Calculated properties

Q: What does DFT-PBE give for L12 PdNi3?
A: The Θ_D (elastic) is 422.5 K.

Task: estimate the PET-OMAD-S+D3(BJ) (machine-learned potential) result for In5AlP2As4 in Cm.
Answer: Θ_D (elastic) 259.5 K

Q: What does DFT-PBEsol give for lanthanum tantalate in P2/c?
A: The Θ_D (elastic) is 395.2 K.

Task: estimate the MACE-MPA-0 (machine-learned potential) result for layered hexagonal aluminum nitride (starting from the P63/mmc structure).
Answer: Θ_D (elastic) 927.8 K
As measured, AlN (wurtzite, P63mc) has a Debye temperature of 950 K (0 K, calorimetric).

Task: estimate the DFT-PBEsol result for MgGeNP in P3m1.
Answer: Θ_D (elastic) 438.3 K

Task: estimate the DFT-r2SCAN result for fcc nickel.
Answer: Θ_D (elastic) 518.1 K
As measured, Ni (Fm-3m) has a Debye temperature of 375 K (coarse-grained).

Task: estimate the SevenNet-0 (machine-learned potential) result for ordered In0.2Ga0.6Al0.2N in Imm2.
Answer: Θ_D (elastic) 542.4 K

Q: What does revPBE+D3(BJ) give for wurtzite boron nitride?
A: The Θ_D (elastic) is 1936 K.
Measurements on BN (P63mc) find a Debye temperature of 1460 K (w-BN (wurtzite)).